{"formula": "VSn3S6Se2", "sg": "P2/m", "case": "In substituting for Sn (site 2 of 3), 1 in 6", "xc": "HSE06+D3(BJ)", "average DOS within approximately ±0.4 eV of the Fermi level [states/eV per atom]": 0.164, "near-E_F spin polarization [%]": 38.91, "total spin moment per cell [μ_B]": 1.265, "largest local spin magnetic moment μ_spin [μ_B]": 1.207}
{"formula": "PtNi6Ge", "sg": "P-6m2", "case": "neutral Ni vacancy (site 2 of 2), 24-atom cell", "xc": "DFT-HSE06", "average DOS within approximately ±0.4 eV of the Fermi level [states/eV per atom]": 0.346, "near-E_F spin polarization [%]": -28.35, "total spin moment per cell [μ_B]": 13.82, "largest local spin magnetic moment μ_spin [μ_B]": 0.926}
{"formula": "CdSn2Te3", "sg": "I4/mmm", "case": "(100) surface, 8.8 Å film", "xc": "WC", "ionisation energy [eV]": 4.53}
{"formula": "tetragonal LiZn₂GaO₄ (lithium zinc gallium oxide)", "sg": "No. 121", "case": "neutral lithium antisite on the zinc site (Li_Zn), relative to the pure elements, supercell of 32 atoms", "xc": "PET-OMat-S (machine-learned potential)", "E_f [eV]": 0.52}